| Formula | Space group | Case | Functional | Result |
|---|---|---|---|---|
| MgGaAlS4 | I-4 | - | r²SCAN | u_rms of Mg along c at 298 K 0.129 Å; r.m.s. amplitude of thermal vibration of Mg transverse to the c-axis at T = 298 K 0.106 Å; u_rms of Ga along c at 298 K 0.102 Å; r.m.s. amplitude of thermal vibration of Ga transverse to the c-axis at T = 298 K 0.096 Å; u_rms of Al along c at 298 K 0.095 Å; r.m.s. amplitude of thermal vibration of Al transverse to the c-axis at T = 298 K 0.103 Å |
| YCoSi2 | Cmcm, No. 63 | - | r²SCAN | square root of the per-axis mean-square displacement (MSD) of Y at 0 K 0.038 Å; square root of the per-axis mean-square displacement (MSD) of Co at 0 K 0.041 Å; square root of the per-axis mean-square displacement (MSD) of Si at 0 K 0.050 Å |
| BiSnBS4 | P21 | holes | HSE06 + SOC | Seebeck coefficient at 900 K and a carrier concentration of 1e+18 cm⁻³ 679 uV/K; Seebeck coefficient at 900 K and a carrier concentration of 1e+19 cm⁻³ 480 uV/K; Seebeck coefficient at 900 K and a carrier concentration of 1e+20 cm⁻³ 283 uV/K; Seebeck coefficient at 900 K and a carrier concentration of 1e+21 cm⁻³ 97 uV/K |
| Na4P2S6 | C2/m, No. 12 | mobile holes (h⁺) | HSE06 + SOC | Seebeck coefficient at 600 K and a carrier concentration of 1e+18 cm⁻³ 701 uV/K; Seebeck coefficient at 600 K and a carrier concentration of 1e+19 cm⁻³ 503 uV/K; Seebeck coefficient at 600 K and a carrier concentration of 1e+20 cm⁻³ 306 uV/K; Seebeck coefficient at 600 K and a carrier concentration of 1e+21 cm⁻³ 120 uV/K |